First-principles data

| formula | system | method | remark | energy of the transition state relative to the gas-phase reactant [eV] |
|---|---|---|---|---|
| reaction Rh(acac)(cod)* → Rh(acac)* + cod* on Rh(211) precovered with 7.9 O per nm² | 1.78 nm² cell, acac: acetylacetonate, cod: 1,5-cyclooctadiene | r²SCAN+rVV10//rev-vdW-DF2 | the same calculation in rev-vdW-DF2 missed its lab check on clean surfaces' barriers; the surface itself rearranges; any barrier to entering the layer is left out; DFT didn't follow the whole path; the slab's lower magnetic state isn't used | -0.63 |
| the reaction CH3OH* → CH3* + OH* on Ru(10-15) precovered with 1.8 (EtCp) per nm² | 1.69 nm² cell | rev-vdW-DF2 | this method missed its lab check on clean surfaces' barriers; any barrier to entering the layer is left out; only an estimate, as no saddle converged | -0.26 |
| surface reaction HCOOH_ads → CHOH_ads + O_ads on Mo(321) with 2.7 × 10¹⁴ cm⁻² of preadsorbed CH₂CHCH₂ | 1.11 nm² surface supercell | r²SCAN+rVV10//rev-vdW-DF2 | the same calculation in rev-vdW-DF2 missed its lab check on clean surfaces' barriers; any barrier to entering the layer is left out | -1.60 |
| Si₂H₆* → SiH₃SiH₂* + H* on Ir(111) with 2.5 Me-amd per nm² | 1.61 nm² cell, Me-amd: N,N'-dimethylacetamidinate | r²SCAN+rVV10//rev-vdW-DF2 | the same calculation in rev-vdW-DF2 missed its lab check on clean surfaces' barriers; the saddle is mainly another motion than the bond's breaking; further bonds break past the saddle | -0.30 |